Q: What does r2SCAN+D3(BJ)-ATM give for a sheet of 2H-VSe2 [P63/mmc] (2 layers)?
A: The computed energy band gap is 0.32 eV.

Task: estimate the HSE result for the (11-20) surface of YTlSeTe [P-6m2] (8.4 Å film).
Answer: CBM depth below vacuum 2.72 eV

Q: What does HSE give for the (010) facet of BeCuGaSe3 [Cm, no. 8] (3.8 Å film)?
A: The mean nearest-neighbour (NN) spacing is 2.218 Å, the separation of the film's two opposite outermost atomic planes is 2.458 Å and the shortest interatomic distance is 2.136 Å.

Q: What does GGA-PBEsol give for a neutral Ni vacancy (10-fold site) in TiNi12 [I4/mmm] (26-atom cell)?
A: The average DOS within approximately ±0.4 eV of the Fermi level is 1.607 states/eV per atom, the spin polarisation of the electronic states near the Fermi level is -41.99 %, the total spin magnetic moment of the cell is 9.12 Bohr magnetons and the largest atomic spin magnetic moment is 0.533 Bohr magnetons.